anion dissociation (CHBrI⁻ → CHI + Br⁻, gas phase)
functional: ωB97M-V//ωB97X-D3(BJ)
remark: not checked against measurements; a ground state's spin is unsure
ΔE of dissociation at 0 K: 1.56 eV

gaseous VO2Br⁺, doublet, cation of: bromodioxovanadium
functional: ωB97X-D3(BJ)
E_ZPE: 0.198 eV

Mo(110)-(2×1) with 0.5 ML of O in threefold hollow sites, surface Mo atom (bonded to 2 O and 10 Mo, and to O of the adsorbate; 1.1 Å below the adsorbate-free surface's top heavy atom) beside intact adsorbed acetylacetone (enol), coverage 0.89 per nm²
functional: r2SCAN ΔSCF on r2SCAN+rVV10 geometries
remark: its lab check passed, but had no case like this; at best metastable, as a reacted form is lower
binding energy Eb of the molybdenum 3d5/2 level with respect to the Fermi energy after calibration to one experimental line: 228.40 eV
Mo 3d5/2 relative binding energy (substrate line set to zero): 0.51 eV
initial-state part of BE(Mo 3d5/2) − BE(substrate Mo 3d5/2): 0.59 eV
final-state (screening) contribution to the Mo 3d5/2 binding energy shift from the substrate line: -0.08 eV

the gas-phase ion-pair formation e⁻ + TiCl(OMe) → Ti(OMe)⁺ + Cl⁻ + e⁻
functional: ωB97M-V//ωB97X-D3(BJ)
remark: not checked against measurements
thermochemical threshold Eth(0 K): 7.73 eV

hydroxylated m-ZrO2(-111) with 4.5 bridging OH/nm², reaction [C2H3O2]* + MoCl5 → Cl* + [C2H3O2]MoCl4* at a full inhibitor layer of acetic acid (bound by AcOH + OH* → C2H3O2* + H2O; 4.5 per nm²), 1.33 nm² cell, gas at 10 Pa
functional: transition-state theory on rev-vdW-DF2//r2SCAN+rVV10
remark: not checked against measurements; an unconfirmed saddle; in the adsorbed product the ligand only bridges to the surface; other bonds change too; the product can fall back, so it assumes a further step that takes 1 s; with estimated vibrations
log10 of the site-normalised net rate (s⁻¹) at 250 °C, parallel reactions not considered: -8.2
log10 of the site-normalised net rate (s⁻¹) at 400 °C, parallel reactions not considered: -9.5
log10 of the site-normalised net rate (s⁻¹) at 550 °C, parallel reactions not considered: -10.3

CaPd5 (space group No. 191)
functional: PBEsol + Boltzmann transport
remark: the same calculation in r2SCAN missed its lab check
λa at 295 K, electron mean free path from (ρλ)_a/ρph,a: 6.03 nm
phonon-limited electron mean free path at 295 K along the c axis, calculated as ρλ divided by the phonon-limited resistivity: 4.65 nm
electron mean free path along [100], weighted by contribution to the current, at 295 K: 7.18 nm
c-axis electron mean free path at 295 K (current-weighted average): 5.21 nm

diamond cubic Si (space group Fd-3m), Gd on Si's site
functional: G₀W₀@r2SCAN + r2SCAN relaxation energies
remark: not converged with the cell's size; a charge may not be stable; not checked against measurements; 4f levels left out
(+1/0) CTL above the VBM: 0.56 eV
(0/-1) CTL above the VBM: 0.75 eV

BHCl on the (0001) surface of cobalt
functional: RPBE//rev-vdW-DF2
remark: the same calculation in rev-vdW-DF2 missed its lab check
formation energy referenced to gas-phase BH3, HCl and H2: -1.79 eV

LaPdIn2 (space group Cmcm), r2SCAN structure, axes a < c < b
functional: r2SCAN + spin-orbit coupling
G/A (ballistic) across (001): 0.381 ×10¹⁵ S/m²
G/A (ballistic) across (100): 0.398 ×10¹⁵ S/m²
G/A (ballistic) across (010): 0.390 ×10¹⁵ S/m²
G/A (ballistic) across (110): 0.411 ×10¹⁵ S/m²
G/A (ballistic) across (101): 0.407 ×10¹⁵ S/m²
G/A (ballistic) across (011): 0.418 ×10¹⁵ S/m²

dissociation of adsorbed CH2CHC into adsorbed CHCHC and an adsorbed H atom on Al-terminated γ-TiAl(110)
functional: harmonic transition-state theory on r2SCAN+rVV10//rev-vdW-DF2
remark: the same calculation in rev-vdW-DF2 missed its lab check on barriers; the slab's lower magnetic state isn't used
decadic logarithm of the forward rate coefficient in s⁻¹ at 200 °C: 6.0
decadic logarithm of the forward rate coefficient in s⁻¹ at 300 °C: 7.2
decadic logarithm of the forward rate coefficient in s⁻¹ at 400 °C: 8.0
log10 of the reverse rate coefficient in s⁻¹ per surface site at 300 °C, for unit coverages of the reacting species: 2.4

hexagonal La2O3 (space group No. 164), oxygen–hydrogen defect pair (O(i)–H(i)), charge +1, on the O site with 6 La at 2.73 Å
functional: DFT (r2SCAN)
remark: such values missed their lab check, which had only other elements
initial-state La 3d core-level binding energy shift relative to the pristine crystal for an atom 4.4 Å from the defect center: 0.09 eV

LiNi2P2 (space group I4/mmm), r2SCAN structure
functional: LAK + Boltzmann transport with a constant relaxation time
remark: the same calculation in r2SCAN missed its lab check on Hall coefficients for a constant mean free path; a component's sign depends on the scattering that is assumed
ordinary low-field Hall coefficient RH for B ∥ a at 295 K (negative for electrons): -1.61 ×10⁻¹⁰ m³/C
295 K low-field ordinary Hall coefficient (B along c, electrons negative, holes positive): -0.197 ×10⁻¹⁰ m³/C
direction-averaged initial slope dρ_H/dB of the ordinary Hall resistivity at 295 K (negative if electron-like): -1.14 ×10⁻¹⁰ m³/C

amorphous phase of In-Ga-Zn-O with 5:1:6 cation stoichiometry, Zn atom (neighbours O at 1.93, 1.94, 1.96 and 2.03 Å; nearest metal Zn at 2.91 Å; 4.52 Å from the defect) at interstitial H (charge 0; as H on metal; nearest metals Zn at 1.7 Å, In at 2.3 Å, In at 2.5 Å, In at 3.1 Å and Zn at 3.2 Å)
functional: LAK on r2SCAN geometries
remark: a learned potential made the glass; the structure isn't a minimum in HSE06; this form is never the stable one in HSE06
atomic s spin population ρs in the PAW sphere: -0.001 electrons
p component of the local spin magnetization in the PAW sphere: 0.001 electrons
on-site d spin population (PAW sphere): 0.007 electrons

w-GaN:Sc with Sc at 16.7% of cation sites, (0001) film at -2% biaxial strain, one quasi-random Ga40Sc8N48 cell
functional: r2SCAN+rVV10
effective CN of Ga: 4.0
mean Ga bond length: 1.935 Å
effective CN of Sc: 4.0
mean Sc bond length: 2.051 Å
effective CN of N: 3.9
mean N bond length: 1.949 Å

gaseous Y(OMe)2, name: dimethoxoyttrium
functional: ωB97X-D3(BJ)
E_ZPE: 2.241 eV

beta-Si3N4, vacant nitrogen site (VN), on the N site with 3 Si neighbours at a mean 1.73 Å, net spin 0 μB at charge +1 and 1 μB at charge 0
functional: DFT (r2SCAN)
remark: this method missed its lab check
(+1/0) CTL above the VBM: 2.22 eV
(+1/0) CTL below the CBM: 2.77 eV

P42/nmc-phase Hf0.5Zr0.5O2 whose cation sites are 6.25% Y and whose O sites are 1.56% vacant, the vacancies compensating the dopant, clamped to the polar phase's (111) plane at 0% biaxial strain, in its own lowest orientation, one quasi-random Hf15Zr15Y2O63 cell
functional: DFT (LDA)
remark: not checked against measurements
calculated bandgap energy (counting any defect levels): 4.1 eV

(110) twin boundary in MnP-type NiSi
functional: DFT (PBEsol)
remark: not checked against measurements
grain-boundary energy, γGB: 0.600 J m-2

gaseous TiH3Cl, name: chlorotrihydridotitanium
functional: ωB97M-V//ωB97X-D3(BJ)
Ti 3d character of the added electron's orbital in the geometry-optimised anion: 91 %
weight of the relaxed anion's excess-electron orbital outside the span of the occupied free-atom shells: 6 %
root-mean-square radius of the excess electron's orbital at the optimized anion geometry: 1.1 Å

methylated amorphous SiO2 (a model of SiOCH), with 2.8 Si-CH3 and 1.4 OH per nm², reaction OH* + EtSH → SEt* + H2O (EtSH = ethanethiol), 1.45 nm² cell, gas at 10 Pa
functional: transition-state theory on optB88-vdW//r2SCAN+rVV10
remark: r2SCAN+rVV10 missed its lab check on sticking probabilities; one patch of a glass that a learned potential made; the slab may have a lower form; with estimated vibrations
Arrhenius parameter Ea for the rate constant from the adsorbed state at 250 °C: 1.68 eV
log10(k/s⁻¹) from the adsorbed state at 250 °C: -4.7
log10 of the reverse rate constant in s⁻¹ at 250 °C: 3.4
log10 of the reaction probability at 250 °C: -14.4

a vacancy of Te beside a vacancy of Te in the same plane in free-standing monolayer 2H-WTe2
functional: r2SCAN+rVV10 + spin-orbit coupling
remark: such values missed their lab check
(-1/-2) CTL above the VBM: 0.97 eV
(-1/-2) CTL below the CBM: -0.12 eV
charge-state transition energy E(-1/-2) on the absolute vacuum scale: -3.62 eV

low-density amorphous structure of InGaZnO4 at 5.53 grams per cubic centimetre, Zn atom (bonded to 4 O; 2.43 Å from the defect) at interstitial H (charge -1; as a hydroxyl; nearest metals Zn at 2.4 Å, In at 2.5 Å, In at 2.5 Å, In at 2.6 Å and Ga at 2.9 Å)
functional: LAK on r2SCAN geometries
remark: such values missed their lab check; a learned potential made the glass; it may ionize in a larger cell; metals trap two of the electrons, and in HSE06 such forms are almost never as stable as charge +1
⁶⁷Zn quadrupole coupling constant (C_Q): -25.2 MHz

amorphous phase of In-Ga-Zn-O with 1:2:1 cation stoichiometry, Zn atom (neighbours O at 1.94, 1.97, 2.01 and 2.05 Å; nearest metal In at 2.96 Å; 4.78 Å from the defect) at an O vacancy holding two H (charge +1; as H2; the missing O was bonded to 1 In, 1 Ga and 1 Zn; nearest metals Ga at 2.0 Å, Zn at 2.0 Å, In at 2.9 Å, Ga at 3.1 Å and Ga at 3.2 Å)
functional: HSE06 on r2SCAN geometries
remark: a learned potential made the glass; this form is never the stable one in HSE06
atomic s spin population ρs in the PAW sphere: 0.003 electrons
p component of the local spin magnetization in the PAW sphere: 0.002 electrons
on-site d spin population (PAW sphere): 0.001 electrons

neutral Xe atom interacting with a neutral Pb atom in vacuum, lowest electronic state found, positive if the Pb end is positive
functional: scalar-relativistic r2SCAN
net electric dipole at a pair distance of 0.4 Å: -1.34 D
net electric dipole at a pair distance of 0.45 Å: -1.63 D
net electric dipole at a pair distance of 0.5 Å: -1.36 D
net electric dipole at a pair distance of 0.6 Å: -1.63 D
net electric dipole at a pair distance of 0.7 Å: -0.03 D
net electric dipole at a pair distance of 0.8 Å: 0.44 D